First-principles data

Sc2VZnN (P4/mmm) was studied in PET-OMat-S (machine-learned potential), where its mean atomic volume equals 15.5 Å³ per atom.
NaCsTe (F-43m) was studied in WC (remark: doubtful: it includes the strain energy of another functional's geometry), where its E_f equals -0.84 eV per atom.
VNbGe4 (C2/m) was studied in DFT (PBEsol) (remark: without LO-TO splitting), where its highest optical phonon frequency at Γ equals 253 1/cm.
Mn2Pt3Cu (P4/mmm) was studied in r2SCAN meta-GGA, where its near-Fermi-level density of states (DOS, window half-width ≈ 0.4 eV) equals 0.452 states/eV per atom, its G_Hill equals 78.10 GPa, its E_Hill equals 205.3 GPa, its highest Gamma-point phonon wavenumber of the calculated cell equals 243.0 1/cm, its maximum local spin moment equals 4.089 μB and its ν_H equals 0.315.
Within DFT (PBEsol), Sc2BiSe (R-3m) is found to have a mean atomic volume of 22.7 Å³ per atom.
TiZrV2N4 (P3m1) was studied in TPSS, where its E_f equals -1.25 eV per atom.
Within r2SCAN meta-GGA, TiRu2AgAl2 (Cmmm) is found to have a near-Fermi-level density of states (DOS, window half-width ≈ 0.2 eV) of 0.524 states/eV per atom, an orientationally averaged unscreened plasma frequency of 4.287 eV and a mean ρ_0 × λ over crystal directions of 12.23 10⁻¹⁶ Ω m².
Ba2Rh2Zn (Immm) was studied in r2SCAN+D3(BJ)-ATM, where its calculated energy band gap equals 0.00 eV.
SrMn2Sn2 (I4/mmm) was studied in SCAN+rVV10, where its mean atomic volume equals 24.2 Å³ per atom.
LaLuFe2O6 (R32) was studied in DFT-LDA (remark: doubtful: it includes the strain energy of another functional's geometry), where its mixing energy relative to LaFeO3 and LuFeO3 in the R-3c structure equals 15.75 meV per atom.
Within N12-SX, MgPt2Ga (P4/mmm) (remark: doubtful) is found to have a ⟨v_F⟩ of 12.34 10⁵ m/s.
Within r2SCAN meta-GGA, Rb4OSe (P4/mmm) (remark: doubtful: two programs disagree under PBEsol) is found to have a static k value of 11.9.
Within rev-vdW-DF2, Hf3GeO8 (Pmmm) (remark: without LO-TO splitting) is found to have a highest optical phonon frequency at Γ of 847 1/cm.
WC-type NbN (P-6m2) (-1% uniaxial strain along [11-20]) was studied in DFT-LDA, where its near-Fermi-level density of states (DOS, window half-width ≈ 0.2 eV) equals 0.125 states/eV per atom, its strain energy per atom equals 2.019 meV per atom and its uniaxial stress (+ tensile, − compressive) equals -5.737 GPa.
Within SevenNet-0 (machine-learned potential), YTl2BiSe3S (Pm) is found to have a mean atomic volume of 29.5 Å³ per atom.
As2SSe2 (R-3m) ((0001) plane strained biaxially by -1.5%) was studied in SevenNet-l3i5+D3(BJ) (machine-learned potential), where its strain energy per atom equals 2.628 meV per atom and its mean in-plane normal stress in the tension-positive convention equals -1.384 GPa.